Simulation summary

Within HSE06@PBE, K2ZnSiSe4 in I-4 (on the lattice of K2CdSiSe4) is found to have a theoretical band-gap energy of 2.83 eV. Within r2SCAN, HfAg3C in Pm-3m is found to have an atomic volume of 16.2 A^3/atom. RhMoAl2 in P4/mmm was studied in PET-OMat-S (machine-learned potential) (remark: without LO-TO splitting), where its top zone-centre optical mode equals 376 1/cm. Within AM05, Ag6CSe in P-6m2 is found to have a formation energy per atom of 0.68 eV/atom. Within PBE, Pb3HfSn2O9 in Cmmm is found to have an atomic volume of 14.2 A^3/atom. cubic perovskite CsCaCl3 in Pm-3m (-3% biaxial strain in the (110) plane) was studied in r2SCAN+rVV10 (remark: without LO-TO splitting), where its top zone-centre optical mode equals 344 1/cm. InGa2Al2N5 in R3m (+3% uniaxial strain along [1-100]) was studied in PBEsol, where its theoretical band-gap energy equals 0.90 eV. A freestanding sheet of germanium carbide (GeC) (-0.8% uniaxial strain along a shortest lattice vector) was studied in revPBE+D3(BJ), where its IP equals 4.72 eV.